DFT (PBEsol) predicts that InMg2O6V (space group No. 146) has a C13 of 73.81 GPa, a C33 of 210.9 GPa, a C44 of 58.16 GPa, a Poisson's ratio (Hill) of 0.293, a polycrystalline P-wave velocity of 6.893 km/s and a vt (polycrystal) of 3.731 km/s.